Simulation summary

When monoclinic (P21/c) ZrO2 with Y on 12.5% of the cation sites and compensating vacancies on 3.12% of the O sites (clamped to the polar phase's (001) plane at 0% biaxial strain, in its own lowest orientation, one quasi-random Zr28Y4O62 cell) is calculated with HSE06 on r2SCAN+rVV10 geometries (remark: not checked against measurements; a more distorted form of the stress-free polar phase is lower), the energy relative to the polar Pca21 film is -44.8 meV per formula unit. We ran LAK on r2SCAN geometries on a Ga atom (bonded to 5 O; 3.37 Å from the defect) at an O vacancy (charge +2; the missing O was bonded to 2 Ga and 2 Zn; nearest metals Ga at 2.1 Å, Zn at 2.2 Å, Zn at 2.5 Å, Ga at 2.6 Å and Ga at 3.4 Å) in amorphous In-Ga-Zn oxide (In:Ga:Zn = 1:2:1) (remark: such values missed their lab check; a learned potential made the glass) and found that its quadrupole coupling C_Q of ⁷¹Ga is 20.9 MHz. When a Zn atom (bonded to 4 O and 1 H; to 4 O without the defect; 1.82 Å from the defect) at an O vacancy holding one H (charge -1; as H on metal; the missing O was bonded to 4 Zn; nearest metals Zn at 1.8 Å, Zn at 1.8 Å, Zn at 2.0 Å, Zn at 2.2 Å and Ga at 3.1 Å) in gallium zinc oxide (amorphous, 1 Ga per 2 Zn) is calculated with DFT-r2SCAN (remark: such values missed their lab check; a learned potential made the glass; it may ionize in a larger cell; metals trap two of the electrons, and in HSE06 such forms are almost never as stable as charge +1), the quadrupole coupling C_Q of ⁶⁷Zn is -13.1 MHz and the field-gradient asymmetry η is 0.83. When a nearest-neighbor Hf_In–Zn_Ga pair in InGaZnO₄ (indium gallium zinc oxide) (space group P2/m, no. 10) (Ga and Zn ordered in rows, charge +1, spin 1/2, on the In site with 6 O at a mean 2.19 Å, about Cs symmetry, nucleus: In with 6 O at 2.15 to 2.25 Å, 3.14 Å from the atom with the most spin) is calculated with DFT-HSE06 (remark: the isotropic part lacks core polarization), the isotropic ¹¹⁵In hyperfine coupling a is -12.7 MHz and the axial ¹¹⁵In hyperfine coupling b (A∥ = a + 2b) is -0.43 MHz. We ran BEEF-vdW on rev-vdW-DF2 geometries on an ordered monolayer of the phosphonic acid C18H39O3P (R-PO(OH)2 → RPO3H* + H*, R = octadecyl, H* on a surface anion) on bare tetragonal SrTiO3(001), TiO2-ended (2.2 molecules per nm², 2 per cell) (remark: this kind of calculation missed its lab check; such changes were mostly too negative) and found that its change in work function on coating (the step in the vacuum level, with no band bending) is -0.59 eV. When a Ga atom (bonded to 3 N at 1.94 to 1.98 Å; 1.9 Å from the defect's centre; 4.0 Å into the Al0.25Ga0.75N from the interface at the N face (000-1) of Al0.25Ga0.75N) at an N vacancy (charge +1; 3.3 Å into the Al0.25Ga0.75N from the interface at the N face (000-1) of Al0.25Ga0.75N) in a stack of Si₃N₄ on polar Al₀.₂₅Ga₀.₇₅N surfaces is calculated with r2SCAN ΔSCF on HSE06 geometries (remark: atoms' shifts narrowly missed their lab check; one small model of the interface), the core-level Ga 2p binding-energy shift (relative to the same atom without the defect) is 0.39 eV. We ran DFT-PBEsol on a 5-atom Bi cluster on monolayer MoTe2 (lowest form found, unreacted with the surface) (remark: the same calculation in r2SCAN+rVV10 missed its lab check) and found that its binding energy per atom against isolated adatoms (positive if bound) is 1.93 eV, its energy to detach one atom as an isolated adatom is 1.55 eV, its binding energy per atom against free atoms (positive if bound) is 2.39 eV and its energy to split into adsorbed clusters of 3 and 2 atoms is 2.37 eV. When the band of the antisymmetric deformation of CH3 bonded to Si (6 modes per cell) at the reacting site after the step O-H* + SiMe3(NMe2) → O-SiMe3* + HNMe2 on α-quartz SiO₂(0001) with 9.7 geminal silanols per nm² (lateral cell size 1.4 nm²) is calculated with r2SCAN+rVV10 (remark: not checked against measurements; the product may have lower forms), the infrared intensity (per cell, field normal to the surface) is 7.8 km/mol. We ran transition-state theory on r2SCAN+rVV10 with PBEsol's prefactor on an isolated In adatom at the B-type step (triangular microfacet) on Ru(0001) (remark: this method missed its lab check on barriers; the program warned about an electronic state; the slab's magnetism may be an artefact) and found that its rate per path of descending the step by a hop (25 °C) is 200000 s⁻¹, its rate per path of descending the step by a hop (100 °C) is 4.5e+06 s⁻¹, its rate per path of descending the step by a hop (250 °C) is 1.6e+08 s⁻¹ and its rate per path of descending the step by a hop (400 °C) is 1.1e+09 s⁻¹. We ran DFT-PBEsol on the band of the Mo-O stretch of O bonded to two Hf and Mo (mixed with the symmetric Hf-O stretch of O bonded to two Hf and Mo; one mode per cell) at the reacting site before the step O-MoF5* + H2O → O-MoF4(OH)* + HF (earlier: MoF6 binds at O-H and loses F as HF) on OH-covered monoclinic HfO₂(1̄11) (2.3 terminal OH nm⁻², 2.3 bridging OH nm⁻²) (lateral cell size 1.3 nm²) (remark: other bonds also changed, which the equation doesn't show) and found that its mean length of the stretching bonds is 1.911 Å. We ran r2SCAN ΔSCF on r2SCAN+rVV10 geometries on an F atom (bonded to Xe, and to Ga of the surface) of intact adsorbed XeF2 on bare GaN(10-10) (coverage 1.01 per nm²) (remark: its lab check passed, but had no case like this; at best metastable, as a reacted form is lower; less sure, as electrons probably drifted into a level that the hole pulls down) and found that its core-level F 1s binding energy (from the vacuum level of the adsorbate-free surface, calibrated to one measured line) is 689.64 eV. When a surface O atom (bonded to 2 Sn, and to Sn of the adsorbate; 0.7 Å below the adsorbate-free surface's top heavy atom) beside the adsorbed product of the step O-H* + O-Sn(NMe2)3* → (O)2Sn(NMe2)2* + HNMe2 (earlier: Sn(NMe2)4 binds at O-H and loses NMe2 as HNMe2) on hydroxylated rutile SnO₂(110) (OH_t 4.7 nm⁻², OH_br 4.7 nm⁻²) (coverage = 0.78/nm2) is calculated with r2SCAN on r2SCAN+rVV10 geometries (remark: the product may have lower forms), the Bader charge of O (ground state) is -1.29 e and the Bader charge of O (with the core hole, counting its charge) is -0.80 e. When a nearest-neighbor B_Al–C_N pair in wurtzite AlN (charge 0, spin 1/2, about C1 symmetry, nucleus: B with 1 C at 1.65 Å and 3 N at 1.66 to 1.69 Å, part of the defect, 1.65 Å from the atom with the most spin) is calculated with DFT-HSE06 (remark: in a test radical the isotropic part was over 25% off the all-electron value), the principal ¹¹B hyperfine value (smallest in size) is -17.4 MHz, the principal ¹¹B hyperfine value (middle in size) is -20.8 MHz, the principal ¹¹B hyperfine value (largest in size) is -22.1 MHz and the core-polarization part of the isotropic ¹¹B hyperfine coupling is 1.92 MHz. When P on Si's site next to a vacancy of Si in HfSiO4 (space group I41/amd) (charge 0, spin 1/2, about C1 symmetry, nucleus: Si with 4 O at 1.62 to 1.63 Å, 2.9 Å from the atom with the most spin) is calculated with DFT-HSE06 (remark: the isotropic part lacks core polarization), the principal ²⁹Si hyperfine value (smallest in size) is 0.31 MHz, the principal ²⁹Si hyperfine value (middle in size) is 0.34 MHz and the principal ²⁹Si hyperfine value (largest in size) is -1.19 MHz. We ran rev-vdW-DF2 on r2SCAN+rVV10 geometries on the reaction Ge-Ge + NH3 → Ge-NH2 + H-Ge of one molecule with one Ge-Ge bond in a-GeSe (d(Ge–Ge) = 2.6 Å for a single typical bond, attacked Ge: 3 Se, 1 Ge, leaving Ge: 2 Se, 1 Ge, at 94/103° to the bond) (remark: barely checked against measurements; a learned potential made the glass; probably about 0.2 eV too low, to judge by coupled cluster on molecules; the attacked bond doesn't fully break) and found that its transition-state energy (relative to the free gas and the empty glass) is 2.33 eV. We ran PBE0-D3(BJ) on r2SCAN+rVV10 geometries on the reaction B-O + H2 → B-H + H-O of one molecule with one B-O bond in borosilicate glass with four B to 15 Si (modelled as Si30B8O72) (at one 1.36 Å bond picked as typical, with the attacked B bonded to 3 O, and the leaving O to 1 B and 1 Si at an angle of 125° to the bond) (remark: barely checked against measurements; the glass is a bond-switching model; probably about 0.2 eV too low, to judge by coupled cluster on molecules; the attacked bond doesn't fully break) and found that its transition-state energy (relative to the free gas and the empty glass) is 1.98 eV and its activation barrier (from the molecule's lowest state beside the bond) is 2.12 eV. We ran DFT-HSE06 on Pd_Al in sapphire (Al₂O₃) (charge 0, spin 1/2, about C1 symmetry, nucleus: O with 4 Al at 1.83 to 2.01 Å, 4.24 Å from the atom with the most spin) and found that its isotropic ¹⁷O hyperfine coupling a is -4.58 MHz, its axial ¹⁷O hyperfine coupling b (A∥ = a + 2b) is -1.23 MHz, its quadrupole coupling eQVzz/h of ¹⁷O is 2.19 MHz, its field-gradient asymmetry η is 0.88, its net spin on the atom (in its Voronoi cell) is 0.007 electrons and its net s spin on the atom (in its PAW sphere) is 0.001 electrons. When gaseous W(CO)5(py)⁺ (doublet, cation of: pentacarbonyl(pyridine)tungsten) is calculated with ωB97X-D3(BJ), the highest Hirshfeld spin population on one carbonyl ligand is 0.14 and the Hirshfeld spin population on the pyridine ligand is 0.05. We ran HSE06-D3(BJ)//r2SCAN+rVV10 with a CCSD(T) cluster correction on the etch step (*N)2Si(OH)2 + H2O(g) → (*N)Si(OH)3 + *NH (H2O breaking the Si-N back bond; once the site has reacted with 1 H2O; the site also has a dative bond to *NH2) on β-Si₃N₄(0001) with a mixed termination of 6.0 OH nm⁻² and 6.0 NH nm⁻² (periodic slab with a lateral area of 1.50 nm²) (remark: not checked against measurements; includes the relief of any strain from the step before; other bonds change too; the surface is metastable, as it has a lower form) and found that its reaction energy (from the separated reactants to the product) is -1.57 eV. When the reaction Pt(CH3)2(CO)2* → Pt(CH3)2(CO)* + CO* on Si-terminated PtSi(011) (axes b < a < c) precovered with 5.7 I per nm² (simulation cell of 1.58 nm² in the surface plane) is calculated with RPBE//rev-vdW-DF2 (remark: the barrier may be too high, as the path starts above the reactants' lowest state; no saddle was found on the path; it binds differently on the clean surface), the energy of the proposed path's top less that on the clean surface, both relative to the gas is 1.02 eV. When Sb at the Σ5 (001) twist grain boundary in fcc Cu (one solute atom per 0.64 nm²) is calculated with DFT-PBEsol (remark: only its sign in r2SCAN was checked against measurements), the Rice-Wang change in the work of separation per solute atom (negative if embrittling) (solute at its most stable site on either fracture surface) is -1.13 eV. We ran DFT-r2SCAN on interstitial H in amorphous In-W-Zn oxide (In:W:Zn = 3:1:2) (remark: a learned potential made the glass; the activation energy is too high, to judge by measurements on In-Ga-Zn oxides) and found that its standard deviation over samples of the long-range migration barrier from the deepest site (charge +1) is 0.16 eV. When a Zn atom (bonded to 3 O; to 4 O without the defect; 1.75 Å from the defect) at an O vacancy (charge 0; the missing O was bonded to 1 In and 3 Zn; nearest metals Zn at 1.7 Å, In at 1.8 Å, Zn at 2.1 Å, Zn at 2.2 Å and Zn at 3.2 Å) in indium zinc oxide (amorphous, 1 In per 5 Zn) is calculated with DFT-r2SCAN (remark: such values missed their lab check; a learned potential made the glass; includes a lasting rearrangement of the glass), the quadrupole coupling C_Q of ⁶⁷Zn is -15.5 MHz and the field-gradient asymmetry η is 0.56. When antipolar orthorhombic (Pbca) HfO2 with Gd on 6.25% of the cation sites and compensating vacancies on 1.56% of the O sites (clamped to the polar phase's (111) plane at 0% biaxial strain, in its own lowest orientation, one quasi-random Hf30Gd2O63 cell) is calculated with r2SCAN+rVV10 (remark: not checked against measurements; 4f levels left out), the theoretical band gap (counting any defect levels) is 4.47 eV. When a regular Al atom (as a self-trapping site) near the interface of amorphous Al2O3 on amorphous InGa3Zn2O8 (z = 1.9 Å into a-Al₂O₃ (z = 0 at interface 2), bonding neighbors: 4 O) is calculated with HISS (remark: one site in one model; shallow levels aren't counted), the stable charge across the gap of amorphous InGa3Zn2O8 is 0.00 e. When a nearest-neighbor Al_Y–N_O pair in cubic Y₂O₃ (space group Ia3̄, no. 206) (charge +2, spin 1/2, on the Y site with 6 O at a mean 2.28 Å, about C1 symmetry, nucleus: O with 1 Al at 1.81 Å and 3 Y at 2.30 to 2.45 Å, 2.73 Å from the atom with the most spin) is calculated with r2SCAN on HSE06 geometries, the quadrupole coupling eQVzz/h of ¹⁷O is -1.85 MHz and the net spin on the atom (in its Voronoi cell) is 0.015 electrons. When a vacancy of O next to a vacancy of O in HfZrO4 (space group Pc) (on the O site with 2 Hf + 1 Zr neighbours at a mean 2.11 Å and the O site with 2 Hf + 2 Zr neighbours at a mean 2.19 Å, net spin 1 μB at charge -1 and 0 μB at charge -2, in a metastable form at charge -1) is calculated with HISS (remark: one charge is never the lowest (negative U); this method missed its lab check), the transition level above valence band (-1/-2) is 5.61 eV and the transition level below conduction band (-1/-2) is 0.89 eV. We ran DFT-r2SCAN on Cu_Si at the Σ3 (112)[11̄0] STGB in fluorite-structured CoSi₂ (solute on the Si site 1.3 Å away from the interface plane, boundary area of 1.04 nm² per solute atom) (remark: not checked against measurements) and found that its segregation energy from a substitutional site in bulk CoSi2 (negative if bound) is -1.20 eV. We ran DFT-r2SCAN on the 17 O atoms (those within 4 Å of the defect) at an O vacancy holding two H (charge 0; as two H on metals; the missing O was bonded to 2 In and 2 Ga; nearest metals In at 1.9 Å, Ga at 2.1 Å, In at 2.1 Å, Ga at 2.9 Å and Ga at 3.4 Å) in indium gallium oxide (amorphous, 2 In per 1 Ga) (remark: not checked against measurements; a learned potential made the glass; includes a lasting rearrangement of the glass) and found that its mean initial-state O 1s binding-energy shift (relative to the same atoms without the defect) is -0.08 eV. We ran RPBE//rev-vdW-DF2 on the reaction Ni(tmeda)Cl2(g) + 1/2 N2H4(g) → Ni(s) + tmeda(g) + 1/2 N2(g) + 2 HCl(g) (tmeda: tetramethylethylenediamine) (remark: this method missed its lab check, putting depositions too far uphill) and found that its electronic reaction energy is 0.12 eV, its reaction free energy with each gas at 1 bar (200 °C) is -1.71 eV, its reaction free energy with each gas at 1 bar (300 °C) is -2.02 eV and its reaction free energy with each gas at 1 bar (400 °C) is -2.33 eV. When a shorted FeCAP made of (001)-oriented Pca21 ZrO₂ and Mo(110) electrodes (8 cation planes thick, bcc Mo strained to fit the film, abrupt single-domain model, polarization counted from cubic fluorite, with 1 O removed for each outermost cation at its top interface) is calculated with LDA on r2SCAN+rVV10 geometries (remark: not checked against measurements; a band edge may be pinned at the Fermi level; such voltages were far off in lab checks, mostly with the wrong sign), the built-in voltage (top electron barrier minus bottom, at zero displacement field) is -0.49 V. We ran DFT-r2SCAN on an In atom (bonded to 4 O at 2.05 to 2.10 Å) in amorphous In-Ga-Zn oxide (In:Ga:Zn = 3:1:1) (defect-free, quenched sample 5) (remark: such values missed their lab check, which had only other elements; a learned potential made the glass) and found that its quadrupole coupling C_Q of ¹¹⁵In is 228 MHz and its field-gradient asymmetry η is 0.52.